DFT results

| Compound | Symmetry | System | Theory | Remark | Result |
|---|---|---|---|---|---|
| (110) CoNiSi surface | Pnma, #62 | film 7.3 angstroms in thickness | HSE06 | doubtful: it includes the strain energy of another functional's geometry | surface energy 0.89 J/m2 |
| (100) V<sub>3</sub>C surface | Pmmn, #59 | film 4.1 angstroms in thickness | PET-OMat-S (machine-learned potential) | - | surface energy 2.39 J/m2 |
| ThSi2-type YSi2 | I41/amd | Sc substituting for Y, 1 in 10 | N12 | - | substitution energy 0.63 eV |
| ilmenite-type CuVO<sub>3</sub> | R-3, #148 | Cu-site In (In<sub>Cu</sub>), substitution level 1/8 | r2SCAN | - | lattice constant a 4.972 Å; lattice constant c 14.13 Å; mean distance from the doped site to its 6 nearest neighbours 2.163 Å; change in volume per atom 1.973 % |
| corundum-type V2O3 | R-3c | Sn substituting for V, 1 in 16 | r2SCAN | - | density of states within about 0.4 eV of the Fermi level 0.437 states/eV per atom; spin polarisation near the Fermi level 99.48 %; net spin moment of the cell 31 μB; largest spin moment on one atom 1.726 μB |
| (110) In<sub>3</sub>Se<sub>2</sub>S<sub>2</sub> surface | C2/m, #12 | film 3.7 angstroms in thickness | HSE06 | doubtful: it includes the strain energy of another functional's geometry | surface energy 0.31 J/m2 |
| Bi<sub>2</sub>InFeO<sub>6</sub> | R3, #146 | neutral O vacancy defect (VO) (4-fold site), 30-site supercell | r2SCAN | - | mean outward shift of the defect site's first shell of neighbours -0.055 Å; largest shift of a host atom 0.489 Å |
| delafossite PdCoO<sub>2</sub> | R-3m, #166 | Co-site Ti (TiCo), substitution level 1/7 | LDA | doubtful: it includes the strain energy of another functional's geometry | substitution energy -4.68 eV |
| FeRh2Pt | I-4m2 | (100) surface, 5.7 Å film | r2SCAN | - | work function 4.87 eV |
| Mn2FePtNi2 | P4mm | - | HSE06 | doubtful: it includes the strain energy of another functional's geometry | energy of formation -0.40 eV/atom |
| Ga<sub>3</sub>Al<sub>2</sub>As<sub>2</sub>Sb<sub>3</sub> | I-4m2, #119 | - | MACE-MPA-0 (machine-learned potential) | - | volume 27.2 Å³/atom |
| TiSnS<sub>3</sub>Se | - | neutral S vacancy defect (VS) (site 2 of 3) in a sheet, 36-site supercell | optB88-vdW | doubtful | work function 5.98 eV |
| hexagonal YGaO<sub>3</sub> | P6<sub>3</sub>cm, #185 | Y-site Lu (LuY) (site 1 of 2), substitution level 1/6 | r2SCAN | - | lattice constant a 6.034 Å; lattice constant c 11.62 Å; mean distance from the doped site to its 7 nearest neighbours 2.264 Å; change in volume per atom -0.677 % |
| RbMnI<sub>3</sub> | P-1, #2 | neutral I vacancy defect (VI) (2-fold site), 30-site supercell | HSE06 | doubtful | calculated widest gap near the Fermi level 2.237 eV |
| (100) B<sub>5</sub>N<sub>4</sub>P surface | I-4, #82 | film 9.0 angstroms in thickness | r2SCAN+D4 | - | ionization energy 5.35 eV |
| MgCdZnO3 | P63mc | neutral Zn interstitial, 48-atom cell | HSE06 | doubtful | net spin moment of the cell 0.500 μB; largest spin moment on one atom 0.028 μB |
| (110) TaNbWMo surface | P4mm, #99 | film 4.5 angstroms in thickness | HSE06 | - | calculated band gap 0.00 eV |
| (100) CaRh<sub>2</sub>GaSi surface | P4/nmm, #129 | film 6.2 angstroms in thickness | PBEsol | - | work function 4.22 eV |
| Dion–Jacobson CsBiNb2O7 | - | neutral O(i), 44-atom supercell, referenced to the pure elements | r2SCAN | - | defect formation energy 0.70 eV |
| LiYMo<sub>3</sub>O<sub>8</sub> | P3m1, #156 | neutral Mo vacancy defect (VMo), pure-element reservoirs, 26-atom supercell | PBEsol | - | defect formation energy 4.26 eV |
| ZrMnPt<sub>2</sub> | P4/mmm, #123 | neutral C interstitial (C<sub>i</sub>), 32-site supercell | r2SCAN | - | density of states within about 0.4 eV of the Fermi level 0.573 states/eV per atom; spin polarisation near the Fermi level -42.21 %; net spin moment of the cell 25.44 μB; largest spin moment on one atom 3.675 μB |
| ZnSiO<sub>3</sub> | R3m, #160 | Zn-site Ga (GaZn), substitution level 1/7 | r2SCAN | doubtful | substitution energy 0.09 eV |
| (100) HfNiGe<sub>2</sub> surface | Pmn2<sub>1</sub>, #31 | film 5.8 angstroms in thickness | r2SCAN | - | surface energy 1.38 J/m2 |
| CaMnF6 | C2/m | (010) surface, 14.3 Å film | r2SCAN+rVV10 | - | surface energy 0.73 J/m2 |
| Y<sub>3</sub>Rh<sub>2</sub>AuIn<sub>3</sub> | P31m, #157 | neutral Rh vacancy defect (VRh), pure-element reservoirs, 27-atom supercell | PET-OMAD-S (machine-learned potential) | - | defect formation energy 1.48 eV |
| Fe5Ga | Cmmm | (100) surface, 5.9 Å film | HSE06 | - | work function 4.64 eV |
| (100) PdCrO<sub>4</sub> surface | I4<sub>1</sub>md, #109 | film 9.5 angstroms in thickness | r2SCAN | - | density of states within about 0.2 eV of the Fermi level 0.261 states/eV per atom; spin polarisation near the Fermi level 92.67 %; largest spin moment on one atom 1.863 μB |
| (11-20) ZrAuIn surface | P6<sub>3</sub>/mmc, #194 | film 4.8 angstroms in thickness | BLYP | - | density of states within about 0.2 eV of the Fermi level 1.085 states/eV per atom |
| Cs<sub>2</sub>HfBr<sub>5</sub>I | I4mm, #107 | - | PBEsol | doubtful | mean electron mass 1.28 m_e |
| Ta3W3S6SbTe5 | Cm | far pair | PET-OMat-S (machine-learned potential) | doubtful: it includes the strain energy of another functional's geometry | interaction energy of the pair (negative for attraction) -0.127 eV |
| Ba<sub>2</sub>SrB<sub>2</sub>O<sub>6</sub> | R-3m, #166 | B-site Si (SiB), substitution level 1/8 | r2SCAN | - | lattice constant a 5.541 Å; lattice constant c 18.94 Å; mean distance from the doped site to its 3 nearest neighbours 1.611 Å; change in volume per atom 1.623 % |
| Cs<sub>2</sub>IrFCl<sub>5</sub> | I4mm, #107 | neutral Cl vacancy defect (VCl) (site 2 of 2), pure-element reservoirs, 36-atom supercell | SevenNet-l3i5 (machine-learned potential) | - | defect formation energy 1.65 eV |